Relaxed structures from a DFT study of the reaction Pt(MeCp)Me3 → Pt(MeCp)Me2* + Me* (dissociative adsorption) on bare Cu(111)

They can include metastable forms and reference structures, such as a clean host or a free molecule. Learned potentials proposed many of the starting structures, and made any amorphous part.

A slab (C9Cu64H16Pt), relaxed in r2SCAN+rVV10 with the first 32 atoms held:
90
Lattice="10.07 0 0 -5.035 8.7209 0 0 0 25" pbc="T T F"
Cu 0 1.454 6
Cu 2.518 1.454 6
Cu 5.035 1.454 6
Cu 7.553 1.454 6
Cu -1.259 3.634 6
Cu 1.259 3.634 6
Cu 3.776 3.634 6
Cu 6.294 3.634 6
Cu -2.517 5.814 6
Cu 0 5.814 6
Cu 2.517 5.814 6
Cu 5.035 5.814 6
Cu -3.776 7.994 6
Cu -1.259 7.994 6
Cu 1.259 7.994 6
Cu 3.776 7.994 6
Cu 1.259 0.727 8.056
Cu 3.776 0.727 8.056
Cu 6.294 0.727 8.056
Cu 8.811 0.727 8.056
Cu 0 2.907 8.056
Cu 2.517 2.907 8.056
Cu 5.035 2.907 8.056
Cu 7.552 2.907 8.056
Cu -1.259 5.087 8.056
Cu 1.259 5.087 8.056
Cu 3.776 5.087 8.056
Cu 6.294 5.087 8.056
Cu -2.518 7.267 8.056
Cu 0 7.267 8.056
Cu 2.518 7.267 8.056
Cu 5.035 7.267 8.056
Cu 2.515 0.003 10.085
Cu 5.034 0.003 10.079
Cu 7.549 0.005 10.082
Cu 10.065 0 10.075
Cu 1.254 2.178 10.076
Cu 3.77 2.219 10.134
Cu 6.287 2.189 10.102
Cu 8.796 2.203 10.117
Cu -0.022 4.363 10.097
Cu 2.523 4.357 10.089
Cu 7.54 4.369 10.115
Cu -1.28 6.545 10.097
Cu 1.272 6.532 10.09
Cu 3.793 6.521 10.124
Cu 6.281 6.525 10.133
Cu 5.027 4.36 10.152
Cu -0.01 1.446 12.108
Cu 5.007 1.435 12.103
Cu 7.559 1.409 12.12
Cu 2.5 1.453 12.116
Cu 1.223 3.612 12.064
Cu 6.298 3.579 12.141
Cu 0.009 5.838 12.088
Cu 2.494 5.802 12.127
Cu -3.789 8.027 12.102
Cu -1.252 8.021 12.108
Cu 1.258 7.987 12.114
Cu 3.778 7.996 12.098
Cu -1.279 3.661 12.194
Cu -2.494 5.853 12.17
Cu 3.743 3.659 12.287
Cu 5.077 5.797 12.258
H 2.505 5.33 14.053
H 7.408 1.866 14.166
C 3.443 4.747 14.157
H -0.732 3.217 14.291
H 5.657 2.162 14.381
Pt 7.024 4.653 14.363
H 4.666 6.63 14.371
H -1.559 7.035 14.398
H 2.593 1.745 14.551
C 6.658 2.552 14.603
H -0.377 4.949 14.593
C 4.609 5.559 14.558
H -3.264 7.412 14.694
H 1.354 2.959 14.84
C -1.096 4.144 14.761
C -2.486 6.655 14.846
C 3.357 3.67 15.139
C 2.325 2.6 15.19
H 6.792 2.444 15.689
C 5.161 4.968 15.722
H -1.148 3.936 15.838
H -2.289 6.593 15.926
C 4.377 3.824 16.048
H 2.21 2.217 16.205
H 5.789 5.491 16.432
H 4.561 3.163 16.885

A slab (C9Cu64H16Pt), relaxed in r2SCAN+rVV10 with the first 32 atoms held:
90
Lattice="10.07 0 0 -5.035 8.7209 0 0 0 25" pbc="T T F"
Cu 0 1.454 6
Cu 2.518 1.454 6
Cu 5.035 1.454 6
Cu 7.553 1.454 6
Cu -1.259 3.634 6
Cu 1.259 3.634 6
Cu 3.776 3.634 6
Cu 6.294 3.634 6
Cu -2.517 5.814 6
Cu 0 5.814 6
Cu 2.517 5.814 6
Cu 5.035 5.814 6
Cu -3.776 7.994 6
Cu -1.259 7.994 6
Cu 1.259 7.994 6
Cu 3.776 7.994 6
Cu 1.259 0.727 8.056
Cu 3.776 0.727 8.056
Cu 6.294 0.727 8.056
Cu 8.811 0.727 8.056
Cu 0 2.907 8.056
Cu 2.517 2.907 8.056
Cu 5.035 2.907 8.056
Cu 7.552 2.907 8.056
Cu -1.259 5.087 8.056
Cu 1.259 5.087 8.056
Cu 3.776 5.087 8.056
Cu 6.294 5.087 8.056
Cu -2.518 7.267 8.056
Cu 0 7.267 8.056
Cu 2.518 7.267 8.056
Cu 5.035 7.267 8.056
Cu 2.513 0.004 10.085
Cu 5.031 0.004 10.081
Cu 7.548 0.025 10.111
Cu 10.063 0 10.074
Cu 1.258 2.182 10.08
Cu 3.769 2.209 10.126
Cu 6.292 2.185 10.104
Cu 8.794 2.197 10.12
Cu 5.017 4.35 10.12
Cu -2.524 4.377 10.123
Cu -0.015 4.356 10.098
Cu 2.534 4.359 10.101
Cu -3.765 6.523 10.128
Cu -1.285 6.53 10.121
Cu 1.254 6.542 10.074
Cu 3.782 6.54 10.089
Cu 0.011 1.439 12.09
Cu 2.502 1.441 12.122
Cu 5.015 1.43 12.105
Cu 1.26 3.625 12.074
Cu 6.264 3.62 12.102
Cu 0.024 5.829 12.094
Cu 2.503 5.839 12.089
Cu 5.016 5.82 12.125
Cu -3.793 8.006 12.1
Cu -1.258 8.005 12.099
Cu 1.248 7.989 12.113
Cu 3.778 7.994 12.116
Cu 7.549 1.458 12.197
Cu -1.254 3.651 12.178
Cu 3.763 3.618 12.32
Cu -2.521 5.806 12.301
H -2.624 6.893 13.993
H 7.857 1.202 14.114
H 2.759 4.564 14.271
C 3.691 3.999 14.382
Pt 7.382 3.97 14.358
H 0.006 4.358 14.431
H 2.749 1.079 14.455
H 6.132 1.505 14.53
H -0.356 2.605 14.499
H 4.99 5.836 14.548
C 7.152 1.886 14.646
C -2.31 6.066 14.679
C -0.704 3.601 14.778
C 4.862 4.783 14.78
H -1.253 6.25 14.889
H 1.62 2.202 15.202
C 2.625 1.785 15.294
C 3.662 2.85 15.273
H -2.892 6.296 15.58
H 7.431 1.728 15.697
C 5.493 4.109 15.84
H -0.757 3.658 15.875
C 4.738 2.93 16.124
H 2.679 1.199 16.213
H 6.21 4.548 16.523
H 4.982 2.205 16.889

A slab (C9Cu64H16Pt), relaxed in r2SCAN+rVV10 with the first 32 atoms held:
90
Lattice="10.07 0 0 -5.035 8.7209 0 0 0 25" pbc="T T F"
Cu 0 1.454 6
Cu 2.518 1.454 6
Cu 5.035 1.454 6
Cu 7.552 1.454 6
Cu -1.259 3.634 6
Cu 1.259 3.634 6
Cu 3.776 3.634 6
Cu 6.294 3.634 6
Cu -2.518 5.814 6
Cu 0 5.814 6
Cu 2.518 5.814 6
Cu 5.035 5.814 6
Cu -3.776 7.994 6
Cu -1.259 7.994 6
Cu 1.259 7.994 6
Cu 3.776 7.994 6
Cu 1.259 0.727 8.056
Cu 3.776 0.727 8.056
Cu 6.294 0.727 8.056
Cu 8.811 0.727 8.056
Cu 0 2.907 8.056
Cu 2.518 2.907 8.056
Cu 5.035 2.907 8.056
Cu 7.552 2.907 8.056
Cu -1.259 5.087 8.056
Cu 1.259 5.087 8.056
Cu 3.776 5.087 8.056
Cu 6.294 5.087 8.056
Cu -2.518 7.267 8.056
Cu 0 7.267 8.056
Cu 2.518 7.267 8.056
Cu 5.035 7.267 8.056
Cu 2.511 0.005 10.097
Cu 5.027 0.003 10.097
Cu 7.542 0.004 10.097
Cu 10.061 0.006 10.101
Cu 1.25 2.186 10.1
Cu 3.767 2.185 10.097
Cu 6.286 2.186 10.102
Cu 8.803 2.186 10.102
Cu -0.008 4.368 10.098
Cu 2.508 4.367 10.097
Cu 5.029 4.368 10.114
Cu 7.544 4.364 10.106
Cu -1.265 6.547 10.098
Cu 1.249 6.547 10.098
Cu 3.768 6.546 10.104
Cu 6.283 6.546 10.105
Cu -0.009 1.462 12.143
Cu 2.505 1.46 12.135
Cu 5.019 1.453 12.127
Cu 7.545 1.453 12.134
Cu -1.259 3.64 12.135
Cu 1.247 3.64 12.136
Cu 3.757 3.636 12.13
Cu 6.287 3.633 12.144
Cu -2.519 5.826 12.128
Cu -0.009 5.821 12.143
Cu 2.497 5.82 12.131
Cu 5.021 5.827 12.149
Cu -3.784 8.011 12.131
Cu -1.269 8 12.139
Cu 1.247 8 12.139
Cu 3.761 8.009 12.134
H 6.187 3.083 14.319
H 4.523 5.953 14.29
H 2.691 3.242 14.749
H 6.242 6.207 14.731
H 4.544 1.158 14.814
H 7.336 4.349 14.845
C 5.233 6.068 15.128
C 6.632 3.59 15.193
H 4.948 6.963 15.689
H 7.177 2.842 15.777
C 3.066 3.339 15.76
C 4.351 1.084 15.889
H 3.593 0.308 16.024
Pt 5.086 4.379 16.289
H 5.267 0.751 16.379
C 3.872 2.38 16.444
H 2.215 5.297 16.432
C 2.797 4.416 16.662
H -2.689 5.644 16.761
C 6.576 5.28 17.399
C 4.116 2.878 17.756
C 3.438 4.137 17.892
H 6.15 6.12 17.949
H 6.982 4.55 18.102
H 4.684 2.374 18.524
H 3.424 4.759 18.773

A slab (C9Cu64H16Pt), relaxed in r2SCAN+rVV10 with the first 32 atoms held:
90
Lattice="10.07 0 0 -5.035 8.7209 0 0 0 25" pbc="T T F"
Cu 0 1.454 6
Cu 2.518 1.454 6
Cu 5.035 1.454 6
Cu 7.553 1.454 6
Cu -1.259 3.634 6
Cu 1.259 3.634 6
Cu 3.776 3.634 6
Cu 6.294 3.634 6
Cu -2.517 5.814 6
Cu 0 5.814 6
Cu 2.517 5.814 6
Cu 5.035 5.814 6
Cu -3.776 7.994 6
Cu -1.259 7.994 6
Cu 1.259 7.994 6
Cu 3.776 7.994 6
Cu 1.259 0.727 8.056
Cu 3.776 0.727 8.056
Cu 6.294 0.727 8.056
Cu 8.811 0.727 8.056
Cu 0 2.907 8.056
Cu 2.517 2.907 8.056
Cu 5.035 2.907 8.056
Cu 7.552 2.907 8.056
Cu -1.259 5.087 8.056
Cu 1.259 5.087 8.056
Cu 3.776 5.087 8.056
Cu 6.294 5.087 8.056
Cu -2.518 7.267 8.056
Cu 0 7.267 8.056
Cu 2.518 7.267 8.056
Cu 5.035 7.267 8.056
Cu 5.012 0.027 10.145
Cu 7.545 0.004 10.082
Cu -1.263 2.19 10.093
Cu 1.251 2.188 10.088
Cu 3.776 2.18 10.094
Cu 6.284 2.189 10.103
Cu 2.532 4.344 10.129
Cu 7.53 4.342 10.109
Cu -0.005 4.364 10.077
Cu 5.033 4.36 10.107
Cu -1.258 6.549 10.079
Cu 1.255 6.544 10.076
Cu 3.771 6.544 10.087
Cu -3.792 6.568 10.099
Cu -5.02 8.716 10.127
Cu -2.533 8.701 10.14
Cu -2.566 5.833 12.046
Cu 7.568 1.441 12.098
Cu -0.009 1.469 12.112
Cu 2.491 1.469 12.079
Cu 1.242 3.64 12.142
Cu 0.036 5.826 12.089
Cu 2.519 5.818 12.101
Cu 5.013 5.845 12.108
Cu 1.259 8.006 12.117
Cu 3.753 8.003 12.116
Cu 5.031 1.472 12.201
Cu -1.256 3.622 12.159
Cu 3.776 3.633 12.207
Cu 6.293 3.65 12.226
Cu -1.267 7.964 12.201
Cu -3.797 8.005 12.357
C 4.99 2.903 13.882
Pt -1.326 5.235 14.12
H 5.029 1.892 14.317
H 4.091 3.379 14.305
H 5.843 3.452 14.306
H 0.599 0.445 14.446
H 3.331 7.692 14.557
C -4.006 8.173 14.551
H -1.849 8.68 14.72
C -2.635 7.937 14.785
H 1.175 5.101 14.928
H 3.442 5.98 14.968
H 0.561 6.777 15.039
H 7.908 2.945 15.068
C 5.32 7.033 15.064
C 0.341 5.727 15.245
C 3.836 6.971 15.208
C -1.406 3.641 15.435
C -2.496 6.643 15.417
H -0.442 3.135 15.482
C 6.227 6.13 15.566
H 5.978 5.194 16.05
H -1.787 6.55 16.233
H 3.541 7.2 16.237
H 0.147 5.576 16.309
H -1.678 4.015 16.425

A slab (C9Cu64H16Pt), relaxed in r2SCAN+rVV10 with the first 32 atoms held:
90
Lattice="10.07 0 0 -5.035 8.7209 0 0 0 25" pbc="T T F"
Cu 0 1.454 6
Cu 2.518 1.454 6
Cu 5.035 1.454 6
Cu 7.553 1.454 6
Cu -1.259 3.634 6
Cu 1.259 3.634 6
Cu 3.776 3.634 6
Cu 6.294 3.634 6
Cu -2.517 5.814 6
Cu 0 5.814 6
Cu 2.517 5.814 6
Cu 5.035 5.814 6
Cu -3.776 7.994 6
Cu -1.259 7.994 6
Cu 1.259 7.994 6
Cu 3.776 7.994 6
Cu 1.259 0.727 8.056
Cu 3.776 0.727 8.056
Cu 6.294 0.727 8.056
Cu 8.811 0.727 8.056
Cu 0 2.907 8.056
Cu 2.517 2.907 8.056
Cu 5.035 2.907 8.056
Cu 7.552 2.907 8.056
Cu -1.259 5.087 8.056
Cu 1.259 5.087 8.056
Cu 3.776 5.087 8.056
Cu 6.294 5.087 8.056
Cu -2.518 7.267 8.056
Cu 0 7.267 8.056
Cu 2.518 7.267 8.056
Cu 5.035 7.267 8.056
Cu 5.013 0.027 10.142
Cu 7.546 0.006 10.084
Cu -1.264 2.193 10.097
Cu 1.251 2.187 10.089
Cu 3.775 2.179 10.094
Cu 6.284 2.187 10.104
Cu 2.532 4.345 10.129
Cu 7.529 4.34 10.108
Cu -0.006 4.363 10.079
Cu 5.032 4.357 10.104
Cu -1.258 6.547 10.074
Cu 1.255 6.545 10.074
Cu 3.768 6.545 10.086
Cu 6.274 6.569 10.094
Cu -5.018 8.716 10.133
Cu -2.535 8.699 10.143
Cu -2.573 5.837 12.032
Cu 7.569 1.445 12.101
Cu -0.009 1.475 12.115
Cu 2.488 1.466 12.08
Cu 1.242 3.64 12.144
Cu 0.039 5.824 12.088
Cu 2.519 5.82 12.102
Cu 5.01 5.841 12.099
Cu 1.26 8.008 12.117
Cu 3.756 8.005 12.117
Cu 5.029 1.471 12.201
Cu -1.258 3.635 12.175
Cu 3.775 3.631 12.205
Cu 6.292 3.65 12.225
Cu -1.264 7.962 12.188
Cu -3.797 7.999 12.388
C 4.985 2.898 13.88
Pt -1.354 5.313 14.119
H 5.016 1.888 14.316
H 4.089 3.383 14.3
H 5.842 3.442 14.304
H 3.176 6.938 14.376
H 0.353 0.389 14.473
C -4.199 8.143 14.574
H 2.962 0.037 14.661
C -2.813 7.97 14.728
H 1.138 5.273 14.956
H 0.472 6.93 15.036
H 7.889 3.051 15.133
C 5.206 6.965 15.12
C 0.283 5.877 15.255
C 3.738 6.824 15.315
C -2.573 6.677 15.358
H -0.461 3.265 15.541
C -1.43 3.761 15.484
C 6.174 6.107 15.571
H 3.489 5.849 15.736
H 3.361 7.596 15.994
H 5.988 5.16 16.062
H -1.874 6.679 16.191
H 0.08 5.736 16.319
H -1.704 4.155 16.465

A slab (C9Cu64H16Pt), relaxed in r2SCAN+rVV10 with the first 32 atoms held:
90
Lattice="10.07 0 0 -5.035 8.7209 0 0 0 25" pbc="T T F"
Cu 0 1.454 6
Cu 2.518 1.454 6
Cu 5.035 1.454 6
Cu 7.553 1.454 6
Cu -1.259 3.634 6
Cu 1.259 3.634 6
Cu 3.776 3.634 6
Cu 6.294 3.634 6
Cu -2.517 5.814 6
Cu 0 5.814 6
Cu 2.517 5.814 6
Cu 5.035 5.814 6
Cu -3.776 7.994 6
Cu -1.259 7.994 6
Cu 1.259 7.994 6
Cu 3.776 7.994 6
Cu 1.259 0.727 8.056
Cu 3.776 0.727 8.056
Cu 6.294 0.727 8.056
Cu 8.811 0.727 8.056
Cu 0 2.907 8.056
Cu 2.517 2.907 8.056
Cu 5.035 2.907 8.056
Cu 7.552 2.907 8.056
Cu -1.259 5.087 8.056
Cu 1.259 5.087 8.056
Cu 3.776 5.087 8.056
Cu 6.294 5.087 8.056
Cu -2.518 7.267 8.056
Cu 0 7.267 8.056
Cu 2.518 7.267 8.056
Cu 5.035 7.267 8.056
Cu 5.033 0.03 10.123
Cu 10.056 0.004 10.081
Cu -1.265 2.217 10.125
Cu 1.248 2.19 10.084
Cu 3.775 2.185 10.099
Cu 6.286 2.188 10.099
Cu 7.533 4.35 10.149
Cu -0.015 4.371 10.111
Cu 2.534 4.354 10.122
Cu 5.032 4.362 10.093
Cu -3.758 6.532 10.104
Cu -1.262 6.529 10.107
Cu 1.224 6.529 10.118
Cu 3.767 6.548 10.075
Cu -2.52 8.717 10.079
Cu 2.51 8.72 10.082
Cu 0 1.441 12.108
Cu 2.486 1.435 12.092
Cu 7.561 1.43 12.088
Cu 1.265 3.621 12.098
Cu 2.527 5.836 12.103
Cu 5.017 5.853 12.082
Cu -3.793 8.003 12.099
Cu -1.263 8.003 12.095
Cu 1.256 7.998 12.128
Cu 3.766 7.999 12.131
Cu 5.027 1.463 12.207
Cu 3.783 3.632 12.19
Cu 6.261 3.626 12.189
Cu -1.264 3.664 12.237
Cu -2.532 5.809 12.188
Cu -0.009 5.812 12.228
C 5.011 2.946 13.891
H 5.028 1.937 14.328
H 4.125 3.446 14.312
H 5.881 3.477 14.307
H 1.394 3.707 14.274
H -1.783 8.011 14.313
H -0.364 2.316 14.415
H 7.951 2.506 14.603
Pt -0.996 4.955 14.582
H 1.62 5.445 14.607
H 6.217 6.295 14.553
C 1.017 4.566 14.846
C -1.147 2.905 14.9
C -1.832 7.169 14.994
C -2.936 6.262 15.125
H 0.793 8.001 15.29
H 1.13 4.317 15.907
H -1.03 2.795 15.983
C -0.881 6.881 16.005
C -2.662 5.425 16.236
C 0.395 7.615 16.233
H 6.775 4.626 16.593
H 1.152 6.972 16.684
C -1.406 5.801 16.78
H 0.237 8.465 16.903
H -0.912 5.337 17.622

A slab (C9Cu64H16Pt), relaxed in r2SCAN+rVV10 with the first 32 atoms held:
90
Lattice="10.07 0 0 -5.035 8.7209 0 0 0 25" pbc="T T F"
Cu 0 1.454 6
Cu 2.518 1.454 6
Cu 5.035 1.454 6
Cu 7.552 1.454 6
Cu -1.259 3.634 6
Cu 1.259 3.634 6
Cu 3.776 3.634 6
Cu 6.294 3.634 6
Cu -2.518 5.814 6
Cu 0 5.814 6
Cu 2.518 5.814 6
Cu 5.035 5.814 6
Cu -3.776 7.994 6
Cu -1.259 7.994 6
Cu 1.259 7.994 6
Cu 3.776 7.994 6
Cu 1.259 0.727 8.056
Cu 3.776 0.727 8.056
Cu 6.294 0.727 8.056
Cu 8.811 0.727 8.056
Cu 0 2.907 8.056
Cu 2.518 2.907 8.056
Cu 5.035 2.907 8.056
Cu 7.552 2.907 8.056
Cu -1.259 5.087 8.056
Cu 1.259 5.087 8.056
Cu 3.776 5.087 8.056
Cu 6.294 5.087 8.056
Cu -2.518 7.267 8.056
Cu 0 7.267 8.056
Cu 2.518 7.267 8.056
Cu 5.035 7.267 8.056
Cu 2.508 0.029 10.116
Cu 5.027 0.021 10.101
Cu 7.551 0.003 10.076
Cu -1.266 2.203 10.1
Cu 1.266 2.177 10.113
Cu 3.766 2.183 10.123
Cu 6.277 2.196 10.125
Cu 5.025 4.344 10.148
Cu -0.017 4.356 10.109
Cu 2.528 4.353 10.112
Cu 7.54 4.365 10.088
Cu -3.767 6.535 10.107
Cu -1.28 6.538 10.106
Cu 1.251 6.542 10.07
Cu 3.772 6.544 10.083
Cu 5.029 8.719 10.081
Cu -0.021 1.441 12.098
Cu 7.556 1.418 12.091
Cu 1.236 3.649 12.107
Cu 0.021 5.843 12.099
Cu 2.507 5.834 12.1
Cu 5.006 5.848 12.098
Cu -3.789 8 12.123
Cu -1.273 7.992 12.099
Cu 1.262 7.994 12.096
Cu 3.771 7.999 12.132
Cu 2.515 1.461 12.232
Cu 5.032 1.468 12.184
Cu -1.284 3.645 12.183
Cu 3.769 3.607 12.239
Cu 6.317 3.65 12.191
Cu -2.526 5.806 12.2
C 7.563 4.326 13.891
H 1.099 3.601 14.264
H -1.62 3.828 14.312
H 6.692 3.794 14.305
H -2.527 5.336 14.327
H -0.869 7.976 14.341
H 2.871 4.974 14.423
H 6.293 0.913 14.515
H 0.855 1.867 14.608
Pt 3.476 2.331 14.591
H 4.624 4.766 14.605
C 1.466 2.742 14.843
C 3.649 4.378 14.906
C 4.258 0.102 15.012
C 5.389 0.979 15.105
H -3.4 8.037 15.386
H 1.351 3.001 15.902
C 3.338 0.428 16.04
H 3.538 4.491 15.99
C 5.162 1.84 16.208
C -2.985 8.452 16.308
H 5.826 2.625 16.541
H 1.311 0.407 16.741
C 3.908 1.507 16.786
H -2.838 7.627 17.011
H 3.447 1.996 17.632
